{"compound": "ZnGaSnSb3", "space_group": "Imm2", "system": "Ge on Ga's site", "method": "derived from HSE06, and from a hydrogen-like model (on r2SCAN+rVV10's band mass), and from the study of a defect (r2SCAN+rVV10, against HSE06's band edges)", "charged-defect formation energy of ionized germanium (Fermi energy at the CBM) [eV]": 0.65}